Calculated properties

Formula; Space group; System; Functional; Result
Ta-Ni-Zn compound Ta6NiZn; Pm-3; -; LDA; density of states within about 0.2 eV of the Fermi level 1.382 states/eV per atom
MoZr5N6; P-6m2; -; PET-OMAD-S (machine-learned potential); energy of formation -1.65 eV/atom
WSSe; -; 2D sheet, ε_biax = -1.6% in plane; GFN1-xTB (tight binding); "energy relative to the unstrained cell 6.560 meV/atom; mean in-plane stress, positive in tension -2.231 N/m"
Mo2SSe3; -; 2D sheet; PBE+rVV10L; computed smallest direct gap 1.534 eV